DFT results

r²SCAN+rVV10 run on SiCl4 on α-cristobalite SiO2 (101) with 4.9 F per square nanometre, molecularly adsorbed at 0.61 per nm² finished: deformation energy of the surface = 0.00 eV, E(adsorbate in adsorbed geometry) − E(relaxed free adsorbate) = 0.00 eV, interaction energy of the deformed adsorbate and surface = -0.37 eV, adsorption energy contribution from nonlocal vdW correlation = -0.25 eV, ΔZPE of adsorption = 0.01 eV, highest-frequency harmonic mode of the adsorbate = 617 1/cm